compound & functional & remark & ETS − EIS, with the adsorbed reactant as initial state [eV] \\
\hline
reaction Ta(N(CH3)2)(NH)* → Ta(N(CH3)2)N* + H* on N-terminated ε-TaN(10-11) & rev-vdW-DF2 & this method missed its lab check & 0.70 \\